Calculated properties

At the PBEsol (partly with r2SCAN force constants) + T-matrix and Boltzmann transport level, Li replacing Ga (LiGa) in ZnInGaO4 (IGZO) (R3m, rhombohedral) (ordered host, 1×10²⁰ defects per cm³ in charge state -2, excluding free-carrier scattering) (remark: the same calculation in r2SCAN missed its lab check on dopants that give free carriers; the real, disordered material conducts heat much less well) shows a mean inverse phonon lifetime at 1.5 THz from the defect mass difference alone of 0.41 ns⁻¹.